Computed values

OH-terminated α-cristobalite SiO$_{2}$(101) with 4.9 single Si-OH groups per nm², band of the O-H stretch of hydrogen-bonded OH bonded to Si (2 modes per cell) at the reacting site before the step Hf-O-H* + SiH(NMe2)3 → Hf-O-SiH(NMe2)2* + HNMe2 (earlier: HfCl4 binds at O-H and loses Cl as HCl, then H2O replaces the grafted group's Cl with OH, releasing HCl (three times)), 1.6 nm² cell by r²SCAN+rVV10 (remark: such values missed their lab check in r2SCAN+rVV10; rough for a hydrogen-bonded group) -> ν$_{anh}$ (Morse estimate) 3072 cm⁻¹